{"formula": "tetragonal SrAl4", "sg": "I4/mmm", "xc": "DFT-PBE", "remark": "without LO-TO splitting", "top zone-centre optical mode [cm-1]": 363}
{"formula": "monoclinic TaW3GeSi7", "sg": "Cm", "case": "+4.5% uniaxial strain along [010]", "xc": "DFT-PBE", "volume [A^3/atom]": 14.5}
{"formula": "trigonal CoPdFe", "sg": "P-3m1", "xc": "DFT-PBEsol", "volume [A^3/atom]": 12.3}
{"formula": "In2GaP3", "sg": "I-4m2", "case": "-1% biaxial strain in the (110) plane", "xc": "PET-MAD-S 1.6 (machine-learned potential)", "volume [A^3/atom]": 23.6}